Computed values

At the r²SCAN+rVV10 level, a-Si0.78Ge0.12Al0.1O1.95 (remark: a learned potential made the glass) shows a density of 2.418 g/cm³, a Young's modulus of 65.264 GPa, a mean coordination of the cations of 3.994, a mean bond length of 1.647 Å and a formation energy of -2.811 eV/atom.
According to r²SCAN+rVV10, a-Te0.49S0.23Si0.16Sb0.12 (remark: a learned potential made the glass) has a density of 4.39 g/cm³.
According to r²SCAN+rVV10, a-Si0.48Al0.29La0.23O1.74 (remark: a learned potential made the glass) has a density of 3.560 g/cm³, a Young's modulus of 72.372 GPa, a mean coordination of the cations of 4.796, a mean bond length of 1.986 Å and a formation energy of -3.235 eV/atom.
At the a learned potential level, a-As0.3Se0.265Te0.235Sb0.2 shows a density of 5.174 g/cm³, a number density of 31.878 atoms/nm³ and a mean coordination of 2.682.
At the r²SCAN+rVV10 level, a-Se0.57Ge0.31S0.12 (remark: a learned potential made the glass) shows a density of 3.89 g/cm³.
At the r²SCAN+rVV10 level, a-Te0.77Si0.23 (remark: a learned potential made the glass) shows a density of 4.783 g/cm³, a Young's modulus of 16.850 GPa, a mean coordination of 2.503, a mean bond length of 2.607 Å and a formation energy of 0.046 eV/atom.
According to r²SCAN+rVV10, amorphous Si80Ti20 oxide (remark: a learned potential made the glass) has a density of 2.435 g/cm³, a Young's modulus of 63.562 GPa, a mean coordination of the cations of 4.074, a mean bond length of 1.665 Å and a formation energy of -3.019 eV/atom.
At the r²SCAN+rVV10 level, a-Ge0.29Sn0.27In0.23Zn0.21O1.68 (remark: a learned potential made the glass) shows a density of 5.87 g/cm³.
At the r²SCAN+rVV10 level, amorphous aluminum lanthanum boron oxynitride (La/(Al+La+B) = 0.14, B/(Al+La+B) = 0.07, N/(N+O) = 0.1) (remark: a learned potential made the glass) shows a density of 3.682 g/cm³, a Young's modulus of 125.695 GPa, a mean coordination of the cations of 4.706, a mean bond length of 1.952 Å and a formation energy of -3.052 eV/atom.
At the r²SCAN+rVV10 level, amorphous In48Ga36Sn16 oxide (remark: a learned potential made the glass) shows a density of 6.297 g/cm³, a Young's modulus of 109.487 GPa, a mean coordination of the cations of 5.328, a mean bond length of 2.058 Å and a formation energy of -1.850 eV/atom.
At the r²SCAN+rVV10 level, an amorphous solid of 80.0% TeO2, 15.0% Li2O, 5.0% TiO2 by moles (remark: a learned potential made the glass) shows a density of 4.98 g/cm³.
At the r²SCAN level, Co0.78Nb0.15B0.07 metallic glass (remark: a learned potential made the glass) shows a density of 8.73 g/cm³.